[DFT (LDA)] Sc3AsTe(010) surface [P21/m, no. 11], film thickness 5.9 Å: N(E) within ~0.2 eV of E_F = 1.187 states/eV per atom
[DFT-PBEsol] Ca2Pt3AlGe4 [P-4m2], neutral Pt vacancy (4-fold site), 30-atom cell, from the pure elements: energy of formation = 2.03 eV
[BEEF-vdW] CuYSrSeTe2 [Cmcm, no. 63], Hg-for-Cu substitution (Hg_{Cu}), site fraction 1/6 (remark: doubtful: it includes the strain energy of another functional's geometry): energy of substitution = 1.52 eV
[HSE06+D3] TaV3Se10 [Pm]: alloy formation enthalpy from the Pmmn parent compounds V2Se5 and Ta2Se5 = 3.976 meV per atom
[HISS] TlAg2AsS4(010) surface [I222, no. 23], film thickness 16.9 Å (remark: doubtful: the cells may differ in a second way, such as a distortion that only some of them made, so their differences needn't come from the stated change): calculated VBM–CBM gap = 2.35 eV
[vdW-DF3-opt1] InY2La [I-4m2, no. 119], neutral La vacancy defect (v_{La}), 36-atom supercell, referenced to the pure elements (remark: doubtful: it includes the strain energy of another functional's geometry): energy of formation = 1.73 eV
[r2SCAN+rVV10+SOC] ordered ZrS0.5Se0.5Te [Pm, no. 6], freestanding sheet, 4-layer: work function = 4.95 eV
[MGGAC] SnPdScLi(110) surface [F-43m, no. 216], film thickness 11.4 Å: work function = 2.87 eV
[DFT (r2SCAN)] IrBa2O6(111) surface [Fm-3m, no. 225], film thickness 14.0 Å: surface energy = 0.35 J/m2
[r2SCAN+rVV10] AgTaS2 [P63/mmc, no. 194], neutral Ag vacancy defect (v_{Ag}), 32-atom supercell, referenced to the pure elements: energy of formation = 0.11 eV
[PET-OMat-S (machine-learned potential)] AgDyTe2(001) surface [P-421m, no. 113], film thickness 4.7 Å (remark: doubtful): surface energy = 0.13 J/m2
[DFT-PBEsol] YGa5Al [P4/mmm], neutral Ga-on-Y antisite, 28-atom cell, from the pure elements: energy of formation = 2.52 eV
[DFT (r2SCAN)] Co3GaAl3 [R-3m], Zn substituting for Ga, 1 in 4 (remark: doubtful): energy of substitution = 0.49 eV
[PET-OMat-S (machine-learned potential)] BiFeTi3Sc3Sb [P-6, no. 174]: Θ_D (elastic) = 314.7 K
[MACE-MPA-0 (machine-learned potential)] Ni3Mn [P63/mmc, no. 194], Cd-for-Mn substitution (Cd_{Mn}), site fraction 1/6: energy of substitution = 1.13 eV
[DFT-PBEsol] Ga2Cu3Au6(100) surface [P-1, no. 2], film thickness 13.7 Å: mean distance to the closest neighbouring atom = 2.555 Å, separation of the film's two opposite outermost atomic planes = 11.91 Å, smallest interatomic separation = 2.442 Å
[rVV10] TaNbAgS4 [P3m1], sheet, 2 layers: N(E) within ~0.2 eV of E_F = 0.441 states/eV per atom
[DFT-PBEsol] GaMn [R-3m, no. 166], Cr-for-Mn substitution (Cr_{Mn}) (site 1 of 3), site fraction 1/13 (remark: doubtful): N(E) within ~0.4 eV of E_F = 0.821 states/eV per atom, DOS spin polarization near E_F = 10.70 %, net spin magnetisation per cell = 21.95 μ_B, largest local spin magnetic moment μ_spin = 2.163 μ_B
[DFT (r2SCAN)] Ti5Se4(001) surface [I4/m, no. 87], film thickness 6.9 Å: work function = 3.79 eV
[HISS+SOC] InAg3Ca(100) surface [I4mm, no. 107], film thickness 6.2 Å: N(E) within ~0.2 eV of E_F = 0.467 states/eV per atom
[HSEsol] PtNa2S2 [Immm, no. 71]: calculated minimum direct band gap = 2.581 eV
[hybrid DFT (HSE06)] Ni3Fe2Mn(100) surface [P4/nmm, no. 129], film thickness 3.5 Å: N(E) within ~0.2 eV of E_F = 0.206 states/eV per atom, largest local spin magnetic moment μ_spin = 4.289 μ_B
[DFT-PBEsol] SnAg4Sb(101) surface [P4/mmm, no. 123], film thickness 13.6 Å: surface energy = 0.74 J/m2
[PET-OMAD-S (machine-learned potential)] ordered Mg0.2Cd0.8S0.6Te0.2Se0.2 [Pm, no. 6]: formation energy = -0.66 eV atom⁻¹
[hybrid DFT (HSE06)] Ni4Pt3Co2(001) surface [C2/m, no. 12], film thickness 11.1 Å (remark: doubtful: the run may have ended in a false, metastable or unconverged electronic or spin state): largest local spin magnetic moment μ_spin = 2.408 μ_B
[hybrid DFT (HSE06)] TaZrN3(001) surface [Pnma, no. 62], film thickness 12.0 Å: calculated minimum direct band gap = 1.124 eV
[mBEEF] Pd2Si [P-62m], Re substituting for Si (site 2 of 2), 11.1% Re: N(E) within ~0.4 eV of E_F = 0.315 states/eV per atom
[SOGGA11] Pt3NiPd8Co4 [R3m, no. 160]: magnetic moment = 0.73 μ_B/atom
[DFT-PBEsol] BiLi2CsBr6 [R-3, no. 148]: directionally averaged hole effective mass (harmonic mean) = 1.888 mₑ, Voigt–Reuss–Hill shear modulus = 6.21 GPa, E_VRH = 15.97 GPa, second-order elastic constant C11 = 25.87 GPa, second-order elastic constant C12 = 8.42 GPa
[hybrid DFT (HSE06)] Th2NBiO [I-4m2, no. 119], C-for-N substitution (C_{N}), site fraction 1/5: calculated maximum gap around the Fermi energy = 0.812 eV, calculated HOMO-LUMO energy gap ΔE_HL = 0.000 eV
[DFT (r2SCAN)] ordered Ga0.5Al1.5NP [P3m1, no. 156], B-for-Ga substitution (B_{Ga}), site fraction 1/4: energy of substitution = -0.61 eV
[r2SCAN+D3(BJ)] Ca2GeS4 [Fddd]: V/N = 24.6 Å³ per atom